DFT results

cyclo[CCHCHCHCHCH](ads) → CHCHCHCHCCH(ads) on Cu(111) by rev-vdW-DF2 => breaking C–C bond length in the transition state 2.22 Å, imaginary frequency of the transition state (magnitude, rigid slab) 361 cm^-1, net atomic Bader charges summed over the adsorbate in the transition state -0.80 e, ZPE correction to Ea,fwd -0.17 eV
scission of surface-bound CF3C(O)2CC(CF3)O into surface-bound CC(CF3)O and CF3C(O)O on Ir(100) by rev-vdW-DF2 => breaking C–C bond length in the transition state 2.11 Å, imaginary frequency of the transition state (magnitude, rigid slab) 368 cm^-1, net atomic Bader charges summed over the adsorbate in the transition state -1.54 e, ZPE correction to Ea,fwd -0.05 eV